DFT results

- amorphous Si3N4 film surface with NH2 and NH site densities of 4.3 and 4.3 nm⁻², respectively, reaction N-H* + Mo(NtBu)2(NMe2)2 → N-Mo(NtBu)2(NMe2)* + HNMe2 (Mo(NtBu)2(NMe2)2 = bis(tert-butylimido)bis(dimethylamido)molybdenum), 2.33 nm² cell, gas at 10 Pa: transition-state theory on HSE06-D3(BJ)//r2SCAN+rVV10 (remark: r2SCAN+rVV10 missed its lab check on sticking probabilities; its edge-sharing tetrahedra may be unusually reactive; one patch of a glass that a learned potential made; the slab has a lower form) log10 of the net turnover frequency in s⁻¹ at 150 °C, neglecting competing reactions 0.5, log10 of the net turnover frequency in s⁻¹ at 250 °C, neglecting competing reactions -0.6, log10 of the net turnover frequency in s⁻¹ at 350 °C, neglecting competing reactions -1.3, log10 of the net turnover frequency in s⁻¹ at 450 °C, neglecting competing reactions -1.8
- clean ruthenium (0001) surface, (1-ethyl-1,4-cyclohexadiene)(ethylbenzene)ruthenium adsorbed on a full inhibitor layer of pyridine (bound by pyridine → pyridine*; 2.5 per nm²), less one molecule per cell,, 1.57 nm² cell: optB88-vdW//r2SCAN+rVV10 (remark: not checked against measurements) non-dissociative adsorption energy (negative if bound) -1.37 eV
- aqueous cleavage of the Ge-Ge bond of Ge(OH)2-Ge on an edge of a ten-atom cage cut from germanium and capped with H, as on a (100) face (a cluster model of germanium) by HF, 3 further explicit waters, etchant at 1 mol/L, associative path: ωB97M-V/C-PCM//B3LYP-D4 (remark: this method missed its lab check; the change with temperature is unreliable; ωB97M-V's barriers for Ge and SiGe are far above those from measured etch rates) log10 of the Eyring rate constant per bond (s⁻¹) at 80 °C and 1 M etchant -7.6
- ZrCl4 on the clean bixbyite In2O3(111) surface, coverage 0.56 per nm², intact: r2SCAN+rVV10 (remark: partly dissociated, with a bond stretched by over 18%; at best metastable, as a reacted form is lower in r2SCAN+rVV10) shortest bond from adsorbate Cl to surface In 2.65 Å, shortest bond from adsorbate Zr to surface O 1.97 Å, largest change in Zr-Cl bond length on adsorption 0.598 Å
- Si–O bond scission via acidic hydrolysis with H3O⁺(aq) in the SiF3–OB(OH)2 cluster model of borosilicate glass, 3 further explicit waters, etchant at 1 mol/L, associative path: r2SCAN-D4/SMD//B3LYP-D4 (remark: this method missed its lab check; no saddle was found, so a constrained structure stands in for it; probably too high, as the hydronium must stay beside the bond) free energy of the Si–O bond-forming transition state TS1 relative to the isolated reactants at 25 °C 42.9 kJ mol⁻¹
- adsorbate-free Al(111), surface Al atom (bonded to 9 Al, and to S of the adsorbate; 0.2 Å above the adsorbate-free surface's top heavy atom) beside intact adsorbed EtSH, coverage 0.91 per nm²: r2SCAN on r2SCAN+rVV10 geometries Bader atomic charge q(Al) in the electronic ground state 0.38 e, net Bader charge of the core-ionized aluminum atom, core-hole charge included -0.91 e
- PH2* → PH* + H* step on the Si-terminated PtSi(011) slab (axes b < a < c): harmonic transition-state theory on RPBE//rev-vdW-DF2 (remark: the barrier may be too low, as DFT didn't follow the whole path) log10 k_fwd (s⁻¹) at 200 °C 2.1, log10 k_fwd (s⁻¹) at 300 °C 3.8, log10 k_fwd (s⁻¹) at 400 °C 5.1, log10 of the reverse rate constant in s⁻¹ at 300 °C, per site at unit coverages 3.7
- Si-H scission by F⁻ (aq., Si(SiH3)2(OH)-H cluster for Si), 3 further explicit waters, etchant at 1 mol/L, associative path: r2SCAN-D4/SMD//B3LYP-D4 (remark: this method missed its lab check; the change with temperature is unreliable) log10 of the Eyring rate constant per bond (s⁻¹) at 80 °C and 1 M etchant 1.8